formula; system; theory; remark; segregation energy from substitutional solution in the Al3Sc bulk (negative when the solute is bound) [eV]
Cu in place of Al at the Al3Sc(111)/2L graphene coincidence interface; most open Al site substituted, 1 solute/0.87 nm², supercell of 3:16 surface cells, relative rotation 30°, strain in graphene 1.8% and 1.8%; r2SCAN+rVV10; "not checked against measurements; an idealized interface, with no sites tried inside the graphene"; 0.56